DFT results

At the r2SCAN+rVV10 level, HgCs3Br5 (Pnma, No. 62) shows an electron DOS effective mass of 0.65 m₀, a conduction band effective density of states Nc at 300 K of 1.3e+19 per cm³, an energy difference between the first and second conduction bands of 0.18 eV, an effective mass of a hole (m*h) of 7.2 m₀, a hole density-of-states effective mass of 5.0 m₀ and a 300 K effective density of valence-band states NV of 2.8e+20 per cm³. According to r2SCAN+rVV10, Nb2Br8Cl (P-1, No. 2) has a ΔHf of -1.02 eV/atom.